Computed values

| crystal | symmetry | system | functional | mean atomic volume [Å3/atom] |
|---|---|---|---|---|
| orthorhombic Zn4In2As3I5 | Pmm2, no. 25 | - | r2SCAN+rVV10 | 30.8 |
| orthorhombic RhH3 | Cmcm, no. 63 | - | r2SCAN+rVV10 | 6.9 |
| tetragonal CsFe2GeAs | I4mm, no. 107 | - | r²SCAN | 24.7 |
| BeBCN3 | P63/m | - | r²SCAN | 9.5 |
| hexagonal Tm2PdSi3 | P6/mmm, no. 191 | - | r²SCAN | 18.7 |
| hexagonal NaTi2Br3Cl6 | P6_3/m, no. 176 | ISPIN = 1 | r2SCAN+U+rVV10 | 25.9 |
| monoclinic Li3NiIr5Zn | Cm, no. 8 | - | r²SCAN | 13.2 |
| tetragonal Al2WN3 | I4/mmm, no. 139 | - | r²SCAN | 9.2 |
| Hf3B3N | R-3m | - | r²SCAN | 11.3 |
| BaCu2O4 | Cmmm | - | HSE06+D3 | 15.1 |
| rhombohedral ScAl2MoO6 | R-3m, no. 166 | - | r2SCAN+U | 10.5 |
| Cu3TiTa3O11 | Cc | - | r2SCAN+U | 11.5 |
| monoclinic Y3Cu3O8 | P2_1, no. 4 | - | r²SCAN | 13.4 |
| tetragonal ordered BeTe0.8S0.2 | I-4, no. 82 | - | r2SCAN+rVV10 | 20.6 |
| monoclinic SbTeSe | C2/m, no. 12 | - | r2SCAN+D4 | 30.8 |
| triclinic Cs3AgAl4O8 | P-1, no. 2 | - | r²SCAN | 18.7 |